DFT results

harmonic transition-state theory on r2SCAN+rVV10//rev-vdW-DF2 gives the elementary step CH2CH* + O* → CH2C* + OH* on W(110) (remark: the same calculation in rev-vdW-DF2 missed its lab check on barriers) a log10 of the forward reaction rate per site in s⁻¹ at unit coverages and 200 °C of -4.2, a log10 of the forward reaction rate per site in s⁻¹ at unit coverages and 300 °C of -1.1, a log10 of the forward reaction rate per site in s⁻¹ at unit coverages and 400 °C of 1.0 and a common logarithm of the rate constant of the back reaction in s⁻¹ per site, at 300 °C and unit coverages of 8.3.

scalar-relativistic LDA predicts that an isolated pair of neutral Rb and Tl atoms (lowest electronic state found, relative to the separate atoms) (remark: not checked against measurements) has an interaction energy at a separation of 0.35 Å of 10175.1 eV, an interaction energy at a separation of 0.4 Å of 7023.6 eV, an interaction energy at a separation of 0.45 Å of 4940.5 eV, an interaction energy at a separation of 0.5 Å of 3517.8 eV, an interaction energy at a separation of 0.6 Å of 1911.3 eV and an interaction energy at a separation of 0.7 Å of 1121.3 eV.

r2SCAN-D4/SMD//B3LYP-D4 predicts that the aqueous reaction in which H2O2 combined with NH3 oxidizes the silicon–silicon bond of SiH2(SiH3)-SiH3 (a molecular model of silicon) (3 additional explicit water molecules, 1 M preassociated etchant, stepwise oxidation) (remark: this method missed its lab check) has a G(reactant complex) − G(separated reactants) at 25 °C of 27.8 kJ mol⁻¹, a Gibbs energy of activation for TS1 measured from the separated reactants (Si-O formation and H transfer, 25 °C) of 57.8 kJ mol⁻¹, a ΔG of the adduct intermediate with respect to the separate reactants at 25 °C of 51.6 kJ mol⁻¹, a Gibbs energy at 25 °C of the 2nd TS (forming bond Si–O, breaking bonds Si–Si and O–O) minus that of the separated reactants of 55.2 kJ mol⁻¹ and a product-complex free energy at 25 °C, referenced to the free reactants of -459.2 kJ mol⁻¹.

RPBE//r2SCAN+rVV10 predicts that the reaction Si3H8(g) → Si2H5* + SiH3* (dissociative adsorption; the two halves go to facing atoms of two dimer rows) at whichever two nearby dimer atoms give the lowest path (bare Si and bare Si) on bare silicon (001) wafer surface, 2×1 reconstructed (surface supercell of 2.36 nm²) (remark: r2SCAN+rVV10 missed its lab check on barriers; a lower path may exist; a state with two lone dangling bonds may have a lower, spin-polarized form; its electronic state is in doubt) has an activation energy with respect to the adsorbed reactant of 1.20 eV, an ETS relative to separated reactants of 1.39 eV, an Ea,rev of 2.58 eV and an Ea,overall (largest energy increase from any state to a later one) of 1.39 eV.

HSE06 predicts that a La-on-Dy substitution in C-type dysprosium oxide (lattice site of multiplicity 8 and Wyckoff letter a, bonded to 6 O, bond lengths averaging 2.28 Å) (remark: less sure for a partly filled d or f shell; the host's gap may be too narrow) has a transition level ε(0/-1) measured from the VBM of 5.34 eV and a transition level ε(0/-1) measured down from the CBM of 0.13 eV.

LDA gives B3-type GaN with Sb at 4.17% cation-site occupancy (zero stress, one Ga46Sb2N48 special quasirandom structure (SQS)) (remark: not checked against measurements) an a of 4.487 angstrom.

ωB97M-V/SMD//B3LYP-D4 gives the third transition state in the aqueous cleavage of the B-O bond of B(OH)2-OSi(OH)3 (a cluster model of borosilicate glass) by HF with acetic acid (3 further explicit waters, etchant at 1 mol/L, its parts already together, associative path; at this point: 2 H transfers) a WBI(B–O_leaving) of 0.61, a charge of the central B in Knizia's intrinsic atomic orbital scheme of 0.97 e and a net atomic charge of the leaving O from IAO population analysis of -0.81 e.

rev-vdW-DF2 predicts that the band of the skeletal bend at CH bonded to two C (mixed with the skeletal bend at C bonded to two C and N; the 2nd highest in wavenumber of 3 such; 2 modes per cell) at the reacting site after the step OH* + aniline → NHPh* + H2O on hydroxylated (-111) surface of monoclinic HfO2 with 2.3 terminal OH/nm² and 2.3 bridging OH/nm² (simulation cell of 1.3 nm²) (remark: not checked against measurements; the product may have lower forms) has an infrared intensity I⊥ (per cell, field perpendicular to the surface plane) of 0.7 km/mol.

scalar-relativistic CCSD(T) predicts that an isolated neutral Li–As atom pair (lowest state found, referenced to the free atoms) (remark: not checked against measurements) has an interaction energy at a separation of 0.1 Å of 6987.4 eV, an interaction energy at a separation of 0.125 Å of 4861.4 eV, an interaction energy at a separation of 0.15 Å of 3528.1 eV, an interaction energy at a separation of 0.2 Å of 2008.3 eV, an interaction energy at a separation of 0.25 Å of 1238.7 eV and an interaction energy at a separation of 0.3 Å of 818.7 eV.

r2SCAN+rVV10//rev-vdW-DF2 predicts that the surface reaction C2H2(a) → CHC(a) + H(a) on the Al termination of θ-CuAl2(001) in the presence of preadsorbed O (13.7 atoms per nm²) (A = 1.46 nm²) (remark: the same calculation in rev-vdW-DF2 missed its lab check on clean surfaces' barriers; the surface itself rearranges; the layer rearranges into a lower form than its reference; the layer has a lower arrangement that the search missed; counts from the reactant's rearranged layer; may include a further rebuilding of the surface) has a reverse barrier height, Eb,rev, from products at infinite separation on the surface of 1.93 eV.

one-shot HSE06 on r2SCAN+rVV10 orbitals and geometries predicts that a theta-Al2O3 (001) slab model (space group C2/m, 6 cation layers, no substrate) (indexed on a 11.8 × 2.9 × 5.6 Å cell, 2×1 cell, with 1 × (O replaced by 2 F) on each face per 34 Å² cell) (remark: not checked against measurements) has a surface energy γ (mean of both faces, relative to the crystal and free HF and H2O at 0 K) of 0.80 J m⁻², an energy relative to the bulk α (corundum, R-3c) phase and free HF and H2O at 0 K of 188.0 meV per cation, an energy of the crystal that it was cut from relative to the bulk α (corundum, R-3c) phase of 45.1 meV per cation, an energy of the exchange reaction between the bare film and HF, evolving H2O, per O replaced by 2 F (negative if exothermic) of -3.302 eV and an ionization potential change ΔI compared with the bare slab (bulk valence band top to vacuum level, both faces averaged) of 0.43 eV.

HSE06 (relaxed in HSE06) gives a substitutional nitrogen impurity (N_O) in amorphous In-Ga-Zn-O of composition In:Ga:Zn = 5:1:6 (remark: a learned potential made the glass; not checked against measurements, and a related check on crystals missed) a site-to-site standard deviation of the +1/-1 thermodynamic transition level of 0.31 eV, a site-to-site standard deviation of the +1/0 thermodynamic transition level of 0.44 eV, a site-to-site standard deviation of the 0/-1 thermodynamic transition level of 0.35 eV, a σ[ε(+1/-1) − EV] over sites of 0.31 eV, a σ[ε(+1/0) − EV] over sites of 0.43 eV and a σ[ε(0/-1) − EV] over sites of 0.37 eV.